DFT results

compound & case & functional & remark & result \\
\hline
pair of Ru(0001) electrodes separated by amorphous HfO$_{2}$ & O atom (bonded to 2 Hf at 1.96 to 2.03 Å with an angle of 112°; 4.9 Å into the amorphous HfO2 from the electrode's outer plane) in a stack & PBEsol ΔSCF on r²SCAN geometries & atoms' shifts narrowly missed their lab check; one small model of the interface; the stack has a lower, rebuilt form; the shift's zero is unsure by a few tenths of an eV & O 1s BE shift (reference: mean peak position in amorphous HfO$_{2}$, 3–5.5 Å from the metal) -0.89 eV; initial-state part of the O 1s XPS chemical shift, measured from the mean peak position 3–5.5 Å away from the metal in the amorphous HfO$_{2}$ -0.61 eV; total minus initial-state O 1s core-level shift (both relative to the mean line in amorphous HfO$_{2}$ at 3 to 5.5 Å from the metal) -0.28 eV \\
gaseous triethoxoantimony (Sb(OEt)3) & C atom (bonded to 3 H and C; one of 3 alike), isolated gas-phase molecule & r²SCAN on r²SCAN+rVV10 geometries & - & atoms-in-molecules (AIM) charge on C in the ground state 0.01 e; Bader charge on C in the core-hole state, including the charge of the hole -1.08 e; spread of initial-state C 1s binding-energy shifts over like sites (maximum minus minimum) 0.26 eV \\